First-principles data

YSc2In3Te6 (C2/m), Sb substituting for Te (site 1 of 2), 1 in 18 / DFT-r2SCAN / lattice parameter along the a axis: 7.455 Å / lattice parameter b: 12.89 Å / c-axis length: 8.263 Å / average distance from the dopant site to its 6 nearest neighbors: 3.064 Å / lattice volume change on a per-atom basis: -0.821 %
BaSr2O3(100) surface (Immm, no. 71), film thickness 7.4 Å / DFT-HSE06 / conduction band minimum below the vacuum level: 0.94 eV
ZrSe3 (P21/m, no. 11), Ir-for-Se substitution (site 3 of 3), site fraction 1/24 / rVV10 / ΔE_sub: 3.45 eV
Ag2IrF6 (P-31m, no. 162), neutral Ag vacancy defect, 27-atom supercell / DFT-r2SCAN (remark: doubtful) / electron spin polarization in an energy window around E_F: -78.55 %
Cu5Al2Si(100) surface (I4/mmm, no. 139), film thickness 5.6 Å / r2SCAN+D4 / work function φ: 4.58 eV
MgCd2Se3 (Cc, no. 9) / DFT-HSE06 / directionally averaged hole effective mass (harmonic mean): 0.369 m_e
BaSn2Te3(010) surface (P-1, no. 2), film thickness 14.0 Å / DFT-r2SCAN / conduction band minimum below the vacuum level: 4.47 eV
cubic perovskite SrSiO3, Cd-for-Si substitution, site fraction 1/8 / PBEsol+D3(BJ) / total spin moment per cell: 1.999 Bohr magnetons / highest spin moment of any atom: 0.385 Bohr magnetons
Nb6Mo5Ru(001) surface (Immm, no. 71), film thickness 6.8 Å / HISS / work function φ: 4.77 eV
SrCuIn3 (I4mm), Ba substituting for Sr, 1 in 5 / r2SCAN+D3(BJ)-ATM+SOC (remark: doubtful: it includes the strain energy of another functional's geometry) / ΔE_sub: -0.08 eV
BeNi2Si (P4/mmm, no. 123), neutral Be vacancy defect, 32-atom supercell / DFT-HSE06 / mean density of states in a window of roughly ±0.4 eV centred on E_F: 0.315 states/eV per atom
InVSe2 (P-6m2), Zn substituting for In, 1 in 9 / DFT-r2SCAN / lattice parameter along the a axis: 3.327 Å / c-axis length: 8.950 Å / average distance from the dopant site to its 8 nearest neighbors: 3.133 Å / lattice volume change on a per-atom basis: -1.413 %
VZnGa2 (I-4m2), (100) surface, 7.3 Å film / DFT-r2SCAN (remark: doubtful: the cells may differ in a second way, such as a distortion that only some of them made, so their differences needn't come from the stated change) / work function φ: 4.34 eV
Rh2PdZn3 (P4/mmm) / DFT-r2SCAN / mean density of states in a window of roughly ±0.2 eV centred on E_F: 0.369 states/eV per atom
ScIn2N3 (Cc, no. 9), Mg-for-In substitution (site 2 of 2), site fraction 1/12 / DFT-r2SCAN (remark: doubtful) / total spin moment per cell: 0.250 Bohr magnetons / highest spin moment of any atom: 0.076 Bohr magnetons
Ge2Si(10-10) surface (P-3m1, no. 164), 3.4-Å-thick slab passivated with hydrogen / DFT-HSE06 / distance between the slab's top and bottom atomic planes, not counting H: 2.270 Å / shortest distance between non-H atoms: 2.338 Å
ThPt2(100) surface (I4/mmm, no. 139), film thickness 8.3 Å / HLE17 / mean density of states in a window of roughly ±0.2 eV centred on E_F: 0.702 states/eV per atom
TaPd2 (Immm), Ni substituting for Pd, 1 in 18 / DFT-PBEsol / ΔE_sub: 0.48 eV
ZrPtGe (Pnma, no. 62) / mBEEF / mean density of states in a window of roughly ±0.4 eV centred on E_F: 0.253 states/eV per atom
PtGaSi(100) surface (P4/nmm, no. 129), film thickness 10.3 Å / DFT (LDA) (remark: doubtful: it includes the strain energy of another functional's geometry) / surface energy σ: 1.37 J m-2
HfZr4TiN6 (P3m1, no. 156), Mo-for-Zr substitution (site 1 of 4), site fraction 1/16 / optB88-vdW / mean density of states in a window of roughly ±0.4 eV centred on E_F: 0.356 states/eV per atom
YNiAl4Ge2(11-20) surface (R-3m, no. 166), film thickness 8.1 Å / DFT-r2SCAN / mean density of states in a window of roughly ±0.2 eV centred on E_F: 0.430 states/eV per atom
Mg2Co3CuO8 (R3m), neutral Cu-on-Mg antisite (6-fold site), 28-atom cell / DFT-PBEsol (remark: doubtful) / calculated largest spacing between adjacent energy levels near the Fermi level: 0.288 eV
Ta3Ga2N (P4132, no. 213) / HSE03 / mean density of states in a window of roughly ±0.4 eV centred on E_F: 0.340 states/eV per atom